formula, space group, functional, remark, energy required to release solid manganese [eV per Mn atom]
intermetallic Mn2RhPt, Pmmm, DFT-r2SCAN, the crystal is unstable, 0.81